calcium hafnium oxide (R-3) (temperature: 300) was studied in Boltzmann equation in the hybrid HSE06, where its direction-averaged lattice thermal conductivity κ_lat at room temperature from the HSE06 phonon BTE equals 9.28 W/(m K), its HSE06 Boltzmann-transport lattice thermal conductivity κ_l along the poorest-conducting direction at room temperature equals 7.61 W/(m K), its lattice thermal conductivity anisotropy ratio κ_max/κ_min at room temperature (BTE, HSE06) equals 1.33, its phonon ⟨Γ/ω⟩ at room temperature (HSE06, BTE) equals 1.76 % and its relative weight of the Wigner coherence term in κ_lat at room temperature (BTE with the HSE06 hybrid functional) equals 3.12 %.
LiBe5(NO2)F12 (P1) was studied in r2SCAN+rVV10, where its E_f equals -2.88 eV per atom.
HgGe2(BO3)2 (P21/c) was studied in hybrid DFT (HSE06), where its E_f equals -1.76 eV per atom.
NbMoO4 (I41md) was studied in r2SCAN+U, where its lowest Γ-point optical vibrational wavenumber equals 94 1/cm.